1. rhombohedral ordered Cd0.5Zn0.5S [R3m]: r²SCAN density 4.485 g/cm³, mean distance to the nearest neighbour 2.385 Å
2. monoclinic Co4HfZrSi4 [C2/m]: GGA-PBE density of states within about 0.2 eV of the Fermi level 0.554 states/eV per atom
3. orthorhombic SrCaAsCl [Pmmm]: rev-vdW-DF2 energy of formation -1.72 eV per atom
4. cubic Fe5CdO8 [F-43m]: GGA-PBE density of states within about 0.4 eV of the Fermi level 0.540 states/eV per atom, spin polarisation near the Fermi level -40.04 %, largest spin moment on one atom 3.828 μB
5. trigonal Cd2AsBr [P3m1]: GGA-PBE elastic constant C44 3.34 GPa
6. tetragonal NaZnAs [P4/nmm]: GGA-PBEsol calculated smallest direct gap 0.412 eV
7. tetragonal LaYSc2O6 [P4/mmm]: RPBE volume 13.6 Å³ per atom
8. orthorhombic ordered W0.6Mo0.4 [Fmmm], -2% biaxial strain in the (001) plane: GGA-PBE volume 15.6 Å³ per atom